When an H atom (neighbours Ga at 1.62 Å (which has 3 O), In at 2.01 Å (4 O); nearest O at 2.51 and 2.69 Å) at an O vacancy holding one H (charge 0; as H on metal; the missing O was bonded to 1 In, 1 Ga and 1 Zn; nearest metals Ga at 1.8 Å, In at 2.1 Å, Zn at 2.5 Å, Ga at 2.9 Å and Zn at 3.1 Å) in amorphous phase of In-Ga-Zn-O with 1:2:1 cation stoichiometry is calculated with r2SCAN meta-GGA (remark: a learned potential made the glass; it may ionize in a larger cell; this form is never the stable one in HSE06), the integrated s spin density within the atom's PAW sphere is 0.012 electrons. When a silicon-on-carbon antisite complexed with a carbon-on-silicon antisite in 4H-SiC (4H structure, net charge 0, Cs-symmetric geometry) is calculated with HSE06 at r2SCAN's lattice, the mean C–C distance (defect C to 3 neighbours) is 1.648 Å and the bond length r(Si–C) in the defect centre is 1.846 Å. When the reaction CH3N(CH2)NH2* + O* → CH3N(CH)NH2* + OH* on the W(110) surface is calculated with rev-vdW-DF2 (remark: this method missed its lab check), the activation energy E_a (reference: reactants adsorbed separately) is 1.30 eV. We ran transition-state theory on ωB97M-V//PBE0-D3(BJ) on the gas-phase reaction Mo(OtBu)6 → Mo(OH)(OtBu)5 + Me2C=CH2 (remark: not checked against measurements) and found that its log10 of the first-order rate coefficient at the high-pressure limit, in s⁻¹, at 200 °C is -7.1, its log10 of the first-order rate coefficient at the high-pressure limit, in s⁻¹, at 300 °C is -3.5 and its log10 of the first-order rate coefficient at the high-pressure limit, in s⁻¹, at 400 °C is -1.0.